DFT (LDA) gives the Ta-Co-Ni compound Ta₄CoNi (space group Cccm) (remark: doubtful: it includes the strain energy of another functional's geometry) a configurational energy (Cmme ordering taken as zero) of -3.323 meV atom⁻¹.